Na2FeO3 (Cmc21), biaxial ε_∥ = -0.5%, (001) plane; PBE0; net magnetization 0.00 Bohr magnetons per atom